DFT results

Formula & Space group & Theory & Result \\
\hline
K3Tl2Cl5 & P4/mmm, no. 123 & r2SCAN+rVV10 & theoretical density 4.40 g/cc; E_coh 3.24 eV per atom \\
V2Ga5 & P4/mbm, no. 127 & DFT (r2SCAN) & theoretical density 6.92 g/cc; energy relative to the most stable decomposition products -97 meV/atom; E_coh 3.67 eV per atom; density of states at the Fermi level 0.19 per eV per atom \\
K3AuS3 & P42/mnm, no. 136 & r2SCAN+rVV10 & theoretical density 3.34 g/cc; energy relative to the most stable decomposition products 89 meV/atom; E_coh 3.17 eV per atom \\
KLi3(NO3)4 & R32, no. 155 & DFT (r2SCAN) & theoretical density 2.31 g/cc; energy relative to the most stable decomposition products 29 meV/atom; E_coh 3.95 eV per atom \\
RbBaBeF5 & P3m1 & DFT (r2SCAN) & theoretical density 4.19 g/cc; energy relative to the most stable decomposition products 88 meV/atom; E_coh 5.00 eV per atom \\
vacancy-ordered double perovskite Cs2SnBr6 & - & r2SCAN+rVV10 & theoretical density 4.58 g/cc; energy relative to the most stable decomposition products -88 meV/atom; E_coh 3.01 eV per atom \\
LiPt3Hg2H & P4/mmm, no. 123 & DFT (r2SCAN) & theoretical density 16.48 g/cc; E_coh 3.32 eV per atom; density of states at the Fermi level 0.263 per eV per atom \\
CsRb(N3)2 & P4/mbm, no. 127 & DFT (r2SCAN) & theoretical density 3.10 g/cc; energy relative to the most stable decomposition products 6 meV/atom; E_coh 3.95 eV per atom \\